{"formula": "AlCl2I(ads) on NiAl(110) with Al/Ni termination", "xc": "detailed balance with unit sticking on RPBE//rev-vdW-DF2", "remark": "the same calculation in rev-vdW-DF2 missed its lab check on binding energies; a pose with a barely broken bond is lower; some starts fell apart, so it may be short-lived", "log₁₀ of the desorption rate coefficient in s⁻¹ at 200 °C": 9.3, "log₁₀ of the desorption rate coefficient in s⁻¹ at 300 °C": 10.6, "log₁₀ of the desorption rate coefficient in s⁻¹ at 400 °C": 11.4}